Computed values

Calculations on Ga2 In4 La3 (C2/m) with r2SCAN yield a formation energy of -0.68 eV/atom.
Calculations on hannayite ((NH₄)₂Mg₃(HPO₄)₄·8H₂O) with r2SCAN+rVV10 yield a formation energy of -1.56 eV/atom.
With r2SCAN+rVV10, we obtain for C₁₂H₆N₂S₄ (P2₁/c) a formation energy of 0.13 eV/atom.
Calculations on Br3 In1 Na1 Rb1 (P2₁/m) with r2SCAN+rVV10 yield a formation energy of -1.43 eV/atom.
With r2SCAN+rVV10, we obtain for FrPd2Sb (Pmmn) a formation energy of -0.46 eV/atom.
With r2SCAN, we obtain for N2 Te1 Zr2 (P3̄m1) a formation energy of -1.65 eV/atom.
Calculations on Al2 Cl6 O1 Sn1 (P2₁/c) with r2SCAN+rVV10 yield a formation energy of -1.91 eV/atom.
With r2SCAN, we obtain for Li1 Mn1 S4 U1 (Imma) a formation energy of -1.44 eV/atom.
With r2SCAN+rVV10, we obtain for Bi1 La4 N1 S2 (Cmcm) a formation energy of -1.91 eV/atom.
With r2SCAN, we obtain for F8 K2 Pb1 Sr1 (P2/m) a formation energy of -2.97 eV/atom.
With r2SCAN+rVV10, we obtain for Na2 Pb3 Te4 (C2/m) a formation energy of -0.61 eV/atom.
Calculations on Ga4 Ge2 La1 Rh1 (P4/mmm) with r2SCAN yield a formation energy of -0.55 eV/atom.
With r2SCAN+U+rVV10, we obtain for Fe2 I8 Ni1 (C2/m) a formation energy of -0.22 eV/atom.
Calculations on Ag2 Ba3 Ca2 (C2/m) with r2SCAN yield a formation energy of -0.14 eV/atom.
Calculations on LaPdZn2Al (Imm2) with r2SCAN yield a formation energy of -0.58 eV/atom.
Calculations on CaMgBi2 (I4/mmm) with r2SCAN+rVV10 yield a formation energy of -0.64 eV/atom.